Calculations on Be3Li6Si2Ge [Imm2] with PBEsol yield a formation energy of -0.19 eV/atom.
Calculations on the neutral silicon vacancy (V_{Si}) in Ni2CeSi2 [I4/mmm] (simulation box of 25 atoms) with rev-vdW-DF2 yield a density of states within about 0.4 eV of the Fermi level of 2.030 states/eV per atom.
Calculations on molybdenum incorporated on the palladium sublattice (Mo_{Pd}) in Pd2B [Pnnm] (1 of 16 replaced) with r2SCAN yield a density of states within about 0.4 eV of the Fermi level of 0.337 states/eV per atom.
Calculations on orthorhombic perovskite GaYO3 with HSE06+BSE yield a refractive index at 589 nm with excitons of 2.120.
Calculations on a neutral N-on-As antisite in LaZnAsN [P63mc] (32-atom cell) with WC yield a density of states within about 0.4 eV of the Fermi level of 0.711 states/eV per atom.
With PBEsol, we obtain for a (001) film of ThCo (about 8 Å thick) a density of states within about 0.2 eV of the Fermi level of 0.910 states/eV per atom.
Calculations on Mo substituting for Sc in rock-salt ScSe [Fm-3m] (1 in 16) with r2SCAN+SOC (remark: doubtful: it includes the strain energy of another functional's geometry) yield a substitution energy of 3.74 eV.
With HSEsol, we obtain for a free-standing 2D crystal of Po2Bi2S [R-3m] (1 monolayer) a calculated band gap of 1.02 eV.
Calculations on carbon incorporated on the boron sublattice (C_{B}) (site 1 of 2) in Fe2NbTaB2 [Amm2] (1 of 10 replaced) with PBEsol yield a density of states within about 0.4 eV of the Fermi level of 0.423 states/eV per atom, a spin polarisation near the Fermi level of -12.90 %, a net spin moment of the cell of 19.23 μB and a largest spin moment on one atom of 2.144 μB.
Calculations on the (010) surface plane of ZrCu2Na2S4 [C2/m] (thickness t = 5.5 Å) with PBEsol+U (remark: doubtful: it includes the strain energy of another functional's geometry) yield a surface energy of 0.77 J/m2.
With HSE06, we obtain for the neutral zirconium vacancy (V_{Zr}) in In5IrZr [P4/mmm] (28-atom cell, μi = μi(pure element)) (remark: doubtful: it includes the strain energy of another functional's geometry) a formation energy of 0.46 eV.
With HSE06, we obtain for lithium incorporated on the mercury sublattice (Li_{Hg}) in zinc-blende HgSe [F-43m] (25% Li doping) a calculated widest gap near the Fermi level of 0.987 eV and a calculated gap between filled and empty levels of 0.000 eV. In the lab, undoped HgSe (F-43m) shows a band gap of 0.0 eV (zero-gap material).